tetragonal Fe$_{5}$Pt$_{2}$Pd$_{2}$Ni (#99) by EAM (force field) -> elastic constant C44 92.23 GPa, Poisson's ratio (Hill average) 0.371, longitudinal speed of sound in a polycrystal 4.490 km/s, transverse speed of sound in a polycrystal 2.034 km/s, elastic Debye temperature 292.8 K